We ran HSE06 + SOC on electrons in SrY2O4 (Pnma) and found that its Seebeck coefficient at 300 K (doping 1e+18 per cm³) is -467 μV/K, its Seebeck coefficient at 300 K (doping 1e+19 per cm³) is -273 μV/K, its Seebeck coefficient at 300 K (doping 1e+20 per cm³) is -107 μV/K and its Seebeck coefficient at 300 K (doping 1e+21 per cm³) is -25 μV/K.
When hole carriers in Al4SiO8 (C2/m, no. 12) is calculated with r2SCAN + SOC (remark: The holes are so heavy that they may hop rather than move in bands, which the calculation assumes), the Seebeck coefficient at 300 K (doping 1e+18 per cm³) is 711 μV/K, the Seebeck coefficient at 300 K (doping 1e+19 per cm³) is 512 μV/K, the Seebeck coefficient at 300 K (doping 1e+20 per cm³) is 315 μV/K and the Seebeck coefficient at 300 K (doping 1e+21 per cm³) is 124 μV/K.
We ran r2SCAN + SOC on hole carriers in stannite AZTS (remark: The undoped crystal's own electrons and holes change the coefficient by 10 μV/K or more up to 10¹⁸ per cm³ at 600 K and up to 10¹⁹ at 900 K, and the second set's often at heavier doping and lower temperature too. Those values, of which some even have their sign reversed, hang on the gap, and on giving electrons and holes the same relaxation time. r2SCAN usually makes a gap too narrow. HSE06 gives these bands a gap of 1.34 eV) and found that its Seebeck coefficient at 300 K (doping 1e+18 per cm³) is 566 μV/K, its Seebeck coefficient at 300 K (doping 1e+19 per cm³) is 370 μV/K, its Seebeck coefficient at 300 K (doping 1e+20 per cm³) is 189 μV/K and its Seebeck coefficient at 300 K (doping 1e+21 per cm³) is 68 μV/K.
When hole carriers in BaAu2SnSeS3 (P1, no. 1) is calculated with r2SCAN + SOC (remark: The undoped crystal's own electrons and holes change the coefficient by 10 μV/K or more up to 10¹⁸ per cm³ at 900 K, and the second set's often at heavier doping and lower temperature too. Those values hang on the gap, and on giving electrons and holes the same relaxation time. r2SCAN usually makes a gap too narrow. HSE06 gives these bands a gap of 1.42 eV), the Seebeck coefficient at 300 K (doping 1e+18 per cm³) is 450 μV/K, the Seebeck coefficient at 300 K (doping 1e+19 per cm³) is 255 μV/K, the Seebeck coefficient at 300 K (doping 1e+20 per cm³) is 90 μV/K and the Seebeck coefficient at 300 K (doping 1e+21 per cm³) is 19 μV/K.
When hole carriers in ScAuGe (P63mc, no. 186) is calculated with r2SCAN + SOC (remark: The undoped crystal's own electrons and holes change the coefficient by 10 μV/K or more up to 10²⁰ per cm³ at 300 K, up to 10²⁰ at 600 K and up to 10²⁰ at 900 K, and the second set's often at heavier doping and lower temperature too. Those values, of which some even have their sign reversed, hang on the overlap, and on giving electrons and holes the same relaxation time. r2SCAN can close a real gap. HSE06 gives these bands no gap), the Seebeck coefficient at 300 K (doping 1e+18 per cm³) is -6 μV/K, the Seebeck coefficient at 300 K (doping 1e+19 per cm³) is -5 μV/K, the Seebeck coefficient at 300 K (doping 1e+20 per cm³) is 4 μV/K and the Seebeck coefficient at 300 K (doping 1e+21 per cm³) is 13 μV/K.
When holes in CsTeF5 (Pnma) is calculated with r2SCAN + SOC (remark: The holes are so heavy that they may hop rather than move in bands, which the calculation assumes), the Seebeck coefficient at 300 K (doping 1e+18 per cm³) is 772 μV/K, the Seebeck coefficient at 300 K (doping 1e+19 per cm³) is 574 μV/K, the Seebeck coefficient at 300 K (doping 1e+20 per cm³) is 376 μV/K and the Seebeck coefficient at 300 K (doping 1e+21 per cm³) is 178 μV/K.
When CB electrons in SrAu2P4 (Fddd, no. 70) is calculated with HSE06 + SOC, the Seebeck coefficient at 300 K (doping 1e+18 per cm³) is -452 μV/K, the Seebeck coefficient at 300 K (doping 1e+19 per cm³) is -262 μV/K, the Seebeck coefficient at 300 K (doping 1e+20 per cm³) is -127 μV/K and the Seebeck coefficient at 300 K (doping 1e+21 per cm³) is -41 μV/K.
We ran r2SCAN + SOC on CB electrons in half-Heusler titanium nickel stannide (remark: The undoped crystal's own electrons and holes change the coefficient by 10 μV/K or more up to 10¹⁹ per cm³ at 600 K and up to 10²⁰ at 900 K, and the second set's often at heavier doping and lower temperature too. Those values hang on the gap, and on giving electrons and holes the same relaxation time. HSE06 gives these bands a gap of 0.60 eV) and found that its Seebeck coefficient at 300 K (doping 1e+18 per cm³) is -592 μV/K, its Seebeck coefficient at 300 K (doping 1e+19 per cm³) is -394 μV/K, its Seebeck coefficient at 300 K (doping 1e+20 per cm³) is -204 μV/K and its Seebeck coefficient at 300 K (doping 1e+21 per cm³) is -64 μV/K.
When hole carriers in BaZn2Sb2 (Pnma, no. 62) is calculated with HSE06 + SOC, the Seebeck coefficient at 300 K (doping 1e+18 per cm³) is -12 μV/K, the Seebeck coefficient at 300 K (doping 1e+19 per cm³) is 121 μV/K and the Seebeck coefficient at 300 K (doping 1e+20 per cm³) is 57 μV/K.
We ran r2SCAN + SOC on CB electrons in C6H12CaO14P2 (P-1, no. 2) and found that its Seebeck coefficient at 300 K (doping 1e+18 per cm³) is -657 μV/K, its Seebeck coefficient at 300 K (doping 1e+19 per cm³) is -459 μV/K, its Seebeck coefficient at 300 K (doping 1e+20 per cm³) is -261 μV/K and its Seebeck coefficient at 300 K (doping 1e+21 per cm³) is -73 μV/K.
We ran HSE06 + SOC on CB electrons in CaAgInF6 (P42nm, no. 102) and found that its Seebeck coefficient at 300 K (doping 1e+18 per cm³) is -418 μV/K, its Seebeck coefficient at 300 K (doping 1e+19 per cm³) is -226 μV/K and its Seebeck coefficient at 300 K (doping 1e+20 per cm³) is -75 μV/K.
We ran HSE06 + SOC on hole carriers in MgCd4Se5 (I-4, no. 82) and found that its Seebeck coefficient at 300 K (doping 1e+18 per cm³) is 523 μV/K, its Seebeck coefficient at 300 K (doping 1e+19 per cm³) is 326 μV/K, its Seebeck coefficient at 300 K (doping 1e+20 per cm³) is 148 μV/K and its Seebeck coefficient at 300 K (doping 1e+21 per cm³) is 49 μV/K.
When hole carriers in ilmenite-type TlSbO3 (R-3, no. 148) is calculated with HSE06 + SOC, the Seebeck coefficient at 300 K (doping 1e+18 per cm³) is 452 μV/K, the Seebeck coefficient at 300 K (doping 1e+19 per cm³) is 259 μV/K, the Seebeck coefficient at 300 K (doping 1e+20 per cm³) is 97 μV/K and the Seebeck coefficient at 300 K (doping 1e+21 per cm³) is 38 μV/K.
When holes in BaMg4Si3 (P4/mmm) is calculated with HSE06 + SOC, the Seebeck coefficient at 300 K (doping 1e+18 per cm³) is 31 μV/K, the Seebeck coefficient at 300 K (doping 1e+19 per cm³) is 32 μV/K, the Seebeck coefficient at 300 K (doping 1e+20 per cm³) is 39 μV/K and the Seebeck coefficient at 300 K (doping 1e+21 per cm³) is 50 μV/K.
When CB electrons in zinc orthosilicate phase II is calculated with HSE06 + SOC, the Seebeck coefficient at 300 K (doping 1e+18 per cm³) is -364 μV/K, the Seebeck coefficient at 300 K (doping 1e+19 per cm³) is -178 μV/K and the Seebeck coefficient at 300 K (doping 1e+20 per cm³) is -51 μV/K.
We ran r2SCAN + SOC on hole carriers in Zn3GaRhO6 (R3m, no. 160) (remark: The undoped crystal's own electrons and holes change the coefficient by 10 μV/K or more up to 10¹⁸ per cm³ at 600 K and up to 10¹⁹ at 900 K, and the second set's often at heavier doping and lower temperature too. Those values, of which some even have their sign reversed, hang on the gap, and on giving electrons and holes the same relaxation time. r2SCAN usually makes a gap too narrow. HSE06 gives these bands a gap of 2.30 eV; The holes are so heavy that they may hop rather than move in bands, which the calculation assumes) and found that its Seebeck coefficient at 300 K (doping 1e+18 per cm³) is 725 μV/K, its Seebeck coefficient at 300 K (doping 1e+19 per cm³) is 527 μV/K, its Seebeck coefficient at 300 K (doping 1e+20 per cm³) is 328 μV/K and its Seebeck coefficient at 300 K (doping 1e+21 per cm³) is 122 μV/K.
We ran r2SCAN + SOC on electrons in K2Mg(CO3)2·4H2O (P21/c) and found that its Seebeck coefficient at 300 K (doping 1e+18 per cm³) is -426 μV/K, its Seebeck coefficient at 300 K (doping 1e+19 per cm³) is -233 μV/K and its Seebeck coefficient at 300 K (doping 1e+20 per cm³) is -81 μV/K.
When hole carriers in PNF2 (Cmc21, no. 36) is calculated with r2SCAN + SOC, the Seebeck coefficient at 300 K (doping 1e+18 per cm³) is 789 μV/K, the Seebeck coefficient at 300 K (doping 1e+19 per cm³) is 590 μV/K, the Seebeck coefficient at 300 K (doping 1e+20 per cm³) is 393 μV/K and the Seebeck coefficient at 300 K (doping 1e+21 per cm³) is 200 μV/K.
We ran r2SCAN + SOC on hole carriers in Ag2CuAsO4 (P1, no. 1) (remark: The undoped crystal's own electrons and holes change the coefficient by 10 μV/K or more up to 10¹⁸ per cm³ at 300 K, up to 10²⁰ at 600 K and up to 10²¹ at 900 K, and the second set's often at heavier doping and lower temperature too. Those values, of which some even have their sign reversed, hang on the gap, and on giving electrons and holes the same relaxation time. r2SCAN usually makes a gap too narrow. HSE06 gives these bands a gap of 1.07 eV) and found that its Seebeck coefficient at 300 K (doping 1e+18 per cm³) is 396 μV/K, its Seebeck coefficient at 300 K (doping 1e+19 per cm³) is 485 μV/K, its Seebeck coefficient at 300 K (doping 1e+20 per cm³) is 295 μV/K and its Seebeck coefficient at 300 K (doping 1e+21 per cm³) is 122 μV/K.
We ran r2SCAN + SOC on hole carriers in Hf3SnO8 (P2, no. 3) and found that its Seebeck coefficient at 300 K (doping 1e+18 per cm³) is 734 μV/K, its Seebeck coefficient at 300 K (doping 1e+19 per cm³) is 536 μV/K, its Seebeck coefficient at 300 K (doping 1e+20 per cm³) is 340 μV/K and its Seebeck coefficient at 300 K (doping 1e+21 per cm³) is 161 μV/K.
When holes in Ca3LaRhO6 (R-3c) is calculated with HSE06 + SOC, the Seebeck coefficient at 300 K (doping 1e+18 per cm³) is 714 μV/K, the Seebeck coefficient at 300 K (doping 1e+19 per cm³) is 516 μV/K, the Seebeck coefficient at 300 K (doping 1e+20 per cm³) is 318 μV/K and the Seebeck coefficient at 300 K (doping 1e+21 per cm³) is 127 μV/K.
When hole carriers in disodium tellurate (Pbcn, no. 60) is calculated with HSE06 + SOC (remark: The holes are so heavy that they may hop rather than move in bands, which the calculation assumes), the Seebeck coefficient at 300 K (doping 1e+18 per cm³) is 686 μV/K, the Seebeck coefficient at 300 K (doping 1e+19 per cm³) is 488 μV/K, the Seebeck coefficient at 300 K (doping 1e+20 per cm³) is 294 μV/K and the Seebeck coefficient at 300 K (doping 1e+21 per cm³) is 125 μV/K.
We ran HSE06 + SOC on hole carriers in CaIn2 (P63/mmc, no. 194) and found that its Seebeck coefficient at 300 K (doping 1e+18 per cm³) is -12 μV/K, its Seebeck coefficient at 300 K (doping 1e+19 per cm³) is -12 μV/K, its Seebeck coefficient at 300 K (doping 1e+20 per cm³) is -11 μV/K and its Seebeck coefficient at 300 K (doping 1e+21 per cm³) is 9 μV/K.
We ran r2SCAN + SOC on hole carriers in CuHg2BS4 (I-4, no. 82) (remark: The undoped crystal's own electrons and holes change the coefficient by 10 μV/K or more up to 10¹⁹ per cm³ at 600 K and up to 10²⁰ at 900 K, and the second set's often at heavier doping and lower temperature too. Those values, of which some even have their sign reversed, hang on the gap, and on giving electrons and holes the same relaxation time. r2SCAN usually makes a gap too narrow. HSE06 gives these bands a gap of 1.27 eV) and found that its Seebeck coefficient at 300 K (doping 1e+18 per cm³) is 561 μV/K, its Seebeck coefficient at 300 K (doping 1e+19 per cm³) is 367 μV/K, its Seebeck coefficient at 300 K (doping 1e+20 per cm³) is 197 μV/K and its Seebeck coefficient at 300 K (doping 1e+21 per cm³) is 107 μV/K.